Simulation summary

At the PET-OMAD-S (machine-learned potential) level, In4N2AsSb (space group Pmm2) shows a lowest optical phonon frequency at Γ (imaginary shown as negative) of 48.80 cm^-1.
At the PET-OMAD-S (machine-learned potential) level, Al₂B₃N₄Sb (space group Imm2) shows a lowest optical phonon frequency at Γ (imaginary shown as negative) of 56.81 cm^-1.
According to HSE06+D3(BJ), N (space group C2/c) (at 8 GPa) has a lowest optical phonon frequency at Γ (imaginary shown as negative) of 122.2 cm^-1.
At the GFN1-xTB (tight binding) level, CoSi (space group Pnma) (+1% uniaxial strain along [010]) (remark: doubtful: it relaxed to a cell whose proportions differ from the given one's by over 8%) shows a lowest optical phonon frequency at Γ (imaginary shown as negative) of 117.0 cm^-1.